{"formula": "Ca2LaRuO6", "sg": "Pc", "case": "temperature: 300, mass of: Ca, mass: 76.5", "xc": "Boltzmann equation in r2SCAN, with Ca's mass set to 76.5", "r²SCAN BTE mode-averaged phonon linewidth normalized by frequency at 300 K with mass substitution on one element [%]": 3.31, "relative coherence contribution to the lattice thermal conductivity at 300 K (BTE, r2SCAN, one element's mass changed) [%]": 18.54, "Γ_4ph/Γ_total of heat-carrying phonons at 300 K (r2SCAN, BTE, mass of one element changed) [%]": 13.6, "phonon mean free path at 50% cumulative lattice thermal conductivity at 300 K (BTE, r2SCAN, one element's mass changed) [nm]": 34.1}
{"formula": "hexagonal Ti2Sc3Si3", "sg": "P6_3/mcm", "xc": "r²SCAN", "crystallographic density Dx [g/cm3]": 3.69, "energy above the convex hull of competing phases [meV per atom]": 13, "energy of cohesion [eV/atom]": 5.22, "DOS(EF) [per eV per atom]": 0.67}
{"formula": "orthorhombic InAc3S6", "sg": "Cmc2_1", "xc": "HSE06", "computed minimum direct band gap [eV]": 3.47}
{"formula": "orthorhombic MnNiLiO4", "sg": "Imma", "case": "temperature: 300", "xc": "Boltzmann equation in the hybrid HSE06", "average fractional linewidth Γ/ω at T = 300 K from the HSE06 phonon BTE [%]": 0.68, "fractional contribution of the wave-like channel to κph at T = 300 K (BTE, HSE06 force constants) [%]": 1.62}
{"formula": "cristobalite-type BPO4", "sg": "I-4", "xc": "G0W0@r2SCAN, before the exciton", "one-shot GW bandgap before subtracting the exciton binding energy [eV]": 11.34}
{"formula": "A-site-ordered perovskite Fe4Cu3TmO12", "sg": "Im-3", "xc": "r²SCAN", "remark": "4f moments left out", "maximum local moment m_max [Bohr magnetons]": 3.34, "saturation magnetization [T]": 0.85, "magnitude of the spin polarisation P at the Fermi energy [%]": 75, "magnetic energy difference ΔE = E_other − EFM (lowest-energy other order) [meV per magnetic atom]": 16}
{"formula": "monoclinic TaTi2C2", "sg": "C2/c", "xc": "r²SCAN", "bulk modulus B0 [GPa]": 202}
{"formula": "tetragonal In3Cu3SiSe8", "sg": "P-4", "xc": "HSE06", "volume [A^3/atom]": 25.1}
{"formula": "monoclinic Au2PtMgO4", "sg": "P2/m", "xc": "Boltzmann equation in r2SCAN", "coherence fraction κC/(κP + κC) at 300 K from r2SCAN BTE calculations [%]": 0.36, "r2SCAN Boltzmann-transport lattice thermal conductivity anisotropy (highest/lowest direction) at 300 K": 2.52, "lowest directional κL at 300 K (r2SCAN, phonon BTE) [W/mK]": 12.94, "r2SCAN BTE mode-averaged phonon linewidth normalized by frequency at 300 K [%]": 0.69, "Tr(κL)/3 at 300 K from DFT (r2SCAN) and the Boltzmann transport equation [W/mK]": 25.82, "isotropically averaged lattice contribution to the thermal conductivity for a crystallite size of 20 nm at 300 K (DFT, r2SCAN) [W/mK]": 6.57}
{"formula": "MgCd2ZnSe4", "sg": "I-4", "xc": "HSE06", "computed band-gap energy [eV]": 2.19}
{"formula": "orthorhombic Al2Co3B2", "sg": "Cmmm", "case": "gap: HSE06, wavelength: 248, period: 100, width: 30, height: 200", "xc": "Meep, on r2SCAN", "polarization extinction ratio (PER) of the wire grid at 248 nm [dB]": 58.5, "wire grid polarizer transmission (248 nm) [%]": 30}
{"formula": "La2Pd2O7", "sg": "Fd-3m", "xc": "HSE06", "computed band-gap energy [eV]": 2.04}
{"formula": "MgHgSn2P4", "sg": "I-4", "xc": "HSE06", "computed minimum direct band gap [eV]": 1.29}
{"formula": "Mn3Fe4V6O24", "sg": "P-1", "xc": "r2SCAN+U+rVV10", "crystallographic density Dx [g/cm3]": 3.85, "energy above the convex hull of competing phases [meV per atom]": 16}
{"formula": "Sr2BiRhO6", "sg": "C2/m", "xc": "r²SCAN", "net magnetic moment μ [μB per atom]": 0.00}
{"formula": "tetragonal AlZn2AgTe4", "sg": "I-42m", "xc": "Boltzmann equation in r2SCAN", "coherence fraction κC/(κP + κC) at 300 K from r2SCAN BTE calculations [%]": 1.82, "r2SCAN Boltzmann-transport lattice thermal conductivity anisotropy (highest/lowest direction) at 300 K": 1.12, "lowest directional κL at 300 K (r2SCAN) [W/mK]": 4.17, "r2SCAN BTE mode-averaged phonon linewidth normalized by frequency at 300 K [%]": 1.35, "Tr(κL)/3 at 300 K from DFT (r2SCAN) and the Boltzmann transport equation [W/mK]": 4.51}
{"formula": "tetragonal Ga2CuO4", "sg": "I4_1/amd", "xc": "r2SCAN+U", "maximum local moment m_max [Bohr magnetons]": 0.74, "saturation magnetization [T]": 0.00, "magnetic energy difference ΔE = E_other − EFM (lowest-energy other order) [meV per magnetic atom]": -4}
{"formula": "rhombohedral MnMgCl4", "sg": "R-3m", "xc": "r2SCAN+U+rVV10", "remark": "the magnetic order is undecided", "maximum local moment m_max [Bohr magnetons]": 4.49, "saturation magnetization [T]": 0.43, "magnetic energy difference ΔE = E_other − EFM (lowest-energy other order) [meV per magnetic atom]": 0.0}
{"formula": "tetragonal RhV8", "sg": "I4/mmm", "xc": "r²SCAN", "remark": "the magnetic order is undecided", "net magnetic moment μ [μB per atom]": 0.05}
{"formula": "hexagonal CdAuPr", "sg": "P-62m", "xc": "r²SCAN", "shear modulus [GPa]": 24, "elastic modulus [GPa]": 66}
{"formula": "monoclinic SnTl3Ba2", "sg": "Cm", "xc": "r²SCAN", "Ep,mid/Ep,max of the three principal plasma energies": 0.88, "solar absorptivity of a planar surface [%]": 44, "visible light transmittance of a film 200 nm thick [%]": 0.00, "plasmonic quality factor −ε1/ε2 at 555 nm": 0.09, "power reflection coefficient at 555 nm [%]": 57, "difference in %R between polarizations (λ = 555 nm) [points]": 7}
{"formula": "monoclinic SnGeO4", "sg": "P2_1/c", "xc": "HSE06", "net magnetic moment μ [μB per atom]": 0.00}
{"formula": "orthorhombic BeCd3S4", "sg": "Pmn2_1", "case": "(230) surface", "xc": "r²SCAN", "surface energy σ [J m⁻²]": 0.44}
{"formula": "orthorhombic Zn3Mg2Sr", "sg": "Cmmm", "xc": "a learned potential, harmonic, on a structure that the potential relaxed and DFT didn't", "lowest Γ-point optical phonon frequency from a machine-learned potential (negative if imaginary) [cm-1]": 56, "highest Γ-point phonon frequency without LO-TO splitting (machine-learning potential) [cm-1]": 272, "MLIP-predicted frequency of the softest cell-doubling mode (negative for an unstable mode) [cm-1]": 47, "most negative phonon frequency (MLIP, 0 if no imaginary modes) [cm-1]": 0, "MLIP maximum phonon frequency [cm-1]": 285, "mean phonon frequency ⟨ω⟩ (MLIP) [cm-1]": 134}
{"formula": "cubic RhBiS", "sg": "P2_13", "case": "temperature: 300, mass of: Bi, mass: 103.0", "xc": "Boltzmann equation in r2SCAN+rVV10, with Bi's mass set to 103", "relative coherence contribution to the lattice thermal conductivity at 300 K (BTE, r2SCAN, one element's mass changed) [%]": 0.36, "Γ_4ph/Γ_total of heat-carrying phonons at 300 K (r2SCAN, BTE, mass of one element changed) [%]": 3.1, "phonon mean free path at 50% cumulative lattice thermal conductivity at 300 K (BTE, r2SCAN, one element's mass changed) [nm]": 114.8, "κL along a at 300 K (BTE, r2SCAN, one element's mass modified) [W/mK]": 17.09, "phonon thermal conductivity along the b axis at T = 300 K from r²SCAN Boltzmann transport calculations with the mass of one atomic species modified [W/mK]": 17.09, "r²SCAN Boltzmann transport lattice thermal conductivity κ_lat along c at 300 K with an artificial mass for one element [W/mK]": 17.09}
{"formula": "monoclinic Sn3PbSe4", "sg": "Pm", "xc": "HSE06", "computed minimum direct band gap [eV]": 1.33}
{"formula": "Mg2CdZn2Te5", "sg": "I-4m2", "xc": "HSE06", "volume [A^3/atom]": 32.1}
{"formula": "orthorhombic BeLa2O4", "sg": "Pnma", "xc": "r²SCAN", "formation enthalpy [eV/atom]": -3.47}
{"formula": "wolframite-type NbScO4", "case": "temperature: 300", "xc": "HSE06", "largest eigenvalue of the κl tensor at 300 K (HSE06 + BTE) [W/mK]": 10.81, "isotopically pure mean κL at 300 K (HSE06, BTE) [W/mK]": 8.51, "proportion of heat-carrying phonon scattering due to 4-phonon interactions at 300 K (Peierls-Boltzmann equation, HSE06 hybrid functional) [%]": 4.0, "phonon mean-free-path at a normalised accumulated thermal conductivity of 0.5 at 300 K (Peierls–Boltzmann equation, HSE06) [nm]": 24.1, "300 K lattice thermal conductivity (LTC) along a from the Peierls–Boltzmann equation using HSE06 [W/mK]": 8.80, "lattice thermal conductivity κb at 300 K from HSE06 BTE calculations [W/mK]": 5.90}
{"formula": "hexagonal AlTe", "sg": "P6_3/mmc", "xc": "HSE06+D3", "computed minimum direct band gap [eV]": 2.60, "crystallographic density Dx [g/cm3]": 4.35, "energy above the convex hull of competing phases [meV per atom]": 16}
{"formula": "FeSi-type RuSi", "sg": "P213", "case": "temperature: 300", "xc": "HSE06", "largest eigenvalue of the κl tensor at 300 K (HSE06 + BTE) [W/mK]": 19.62, "isotopically pure mean κL at 300 K (HSE06, BTE) [W/mK]": 20.70, "proportion of heat-carrying phonon scattering due to 4-phonon interactions at 300 K (Peierls-Boltzmann equation, HSE06 hybrid functional) [%]": 2.5, "phonon mean-free-path at a normalised accumulated thermal conductivity of 0.5 at 300 K (Peierls–Boltzmann equation, HSE06) [nm]": 73.1, "300 K lattice thermal conductivity (LTC) along a from the Peierls–Boltzmann equation using HSE06 [W/mK]": 19.62, "lattice thermal conductivity κb at 300 K from HSE06 BTE calculations [W/mK]": 19.62}
{"formula": "orthorhombic GaCaP", "sg": "Cmcm", "case": "(010) surface", "xc": "r²SCAN", "work function φ [eV]": 1.99}